DFT results

r2SCAN+rVV10 predicts that triclinic MoOBrCl3 [P1] has a unit-cell parameter a of 6.253 angstrom, a b-axis length of 6.357 angstrom, a unit-cell edge length c of 7.948 angstrom, a density ρ of 3.486 g/cm^3 and an average nearest-neighbor distance of 2.123 angstrom.
r2SCAN+D3(BJ) predicts that monoclinic SnPt2Se6 [C2/m] (-0.5% strain applied along the [010] axis) has a unit-cell parameter a of 11.82 angstrom, a b-axis length of 3.728 angstrom, a unit-cell edge length c of 10.38 angstrom, a density ρ of 7.780 g/cm^3, an average nearest-neighbor distance of 2.529 angstrom and a minimum first-shell distance around Pt of 2.502 angstrom.